Compound  Space group  System  Functional  Remark  Magnetic moment [μB/atom]
CuSbF6  Fm-3m  -  SCAN+rVV10  -  0.02
TaNbVWTe8  Cm  +3% biaxial strain in the (100) plane  DFT-LDA  doubtful  0.13
Ni7Ag2  P-62m  -  PBEsol+SOC  -  0.44
Co-Ni compound Co5Ni  Cmmm  -  DFT (PBEsol)  -  1.44
ZnVAlO4  Imma  spins ferromagnetic  HSE06 hybrid DFT  -  0.29
Co-Ag-Cu compound CoAgCu2  Pmm2  -  HSE06 hybrid DFT  -  0.50
Mn-Fe-Co compound MnFe3Co3  Fmm2  -1.2% uniaxial strain along [010]  HSE06 hybrid DFT  -  2.59
GdPdGe (gadolinium palladium germanide)  P-62m  -  HISS  -  2.39